Simulation summary

## AgZn4 (space group No. 12), (001) face, thickness t = 16.5 Å
vdW-DF3-opt2 results
work function: 4.42 eV

## α-PbO2-type tin(IV) oxide (space group No. 60), Be substitutional on Sn (Be(Sn)), 1 out of 8
DFT-HSE06 results
computed gap between filled and empty levels: 2.075 eV
net spin moment of the cell: 2 μB
largest spin moment on one atom: 0.772 μB

## Cs3Cl2Br (space group No. 164), (10-10) face, thickness t = 12.8 Å
DFT-r2SCAN results
computed smallest direct gap: 4.125 eV

## CsRb3Gd4Se8 (space group No. 166)
DFT-HSE06 results
computed band gap: 2.45 eV

## NbVW2O10 (space group No. 5)
PBEsol+DMFT results
largest lasting moment of a d shell in the paramagnet: 1.801 μB
largest instantaneous moment of a d shell: 2.106 μB

## SnGeSi6 (space group No. 156), neutral Ge vacancy (V(Ge)), 32-atom simulation cell, with respect to the elemental phases
DFT-PBEsol results
formation energy: 3.10 eV

## Mg2SeTe (space group No. 8), As substitutional on Se (As(Se)) (site 2 of 2), 1 out of 12
r²SCAN+rVV10 results
net spin moment of the cell: 1 μB
largest spin moment on one atom: 0.432 μB

## La2AsSe (space group I41/amd), Sn substituting for As, 1 in 8
PET-MAD-S 1.6 (machine-learned potential) results
substitution energy: 2.35 eV

## FeIr2Ni8 (space group No. 12), (100) face, thickness t = 12.3 Å
DFT-r2SCAN results
magnetic moment: 1.02 μB per atom

## ScTiCu4Al2 (space group No. 70), neutral Ti antisite on the Al site (Ti(Al)), 32-atom simulation cell, with respect to the elemental phases
PET-MAD-S 1.6 (machine-learned potential) results
formation energy: 1.79 eV

## Na2MnZrSe4 (space group P2/m), neutral Na vacancy (site 1 of 2), 32-atom cell
DFT-r2SCAN results
remark: not the ground state
net spin moment of the cell: 19 μB
largest spin moment on one atom: 4.431 μB

## Mo2Zn (space group No. 164), (10-10) face, thickness t = 11.5 Å
DFT-PBEsol results
computed band gap: 0.00 eV

## Cd4ZnS4Se (space group No. 160), (11-20) face, thickness t = 6.1 Å
DFT-r2SCAN results
electron affinity: 3.90 eV

## BaMgPt2Al (space group No. 119)
DFT-r2SCAN results
volume: 21.7 Å³ per atom

## Ti5Ru4Pd (space group No. 123), (101) face, thickness t = 9.0 Å
DFT-PBEsol results
work function: 3.93 eV

## YRh2Sn (space group I4/mmm), (100) surface, 4.5 Å film
r²SCAN+SOC results
remark: doubtful: it includes the strain energy of another functional's geometry
surface energy: 1.08 J/m²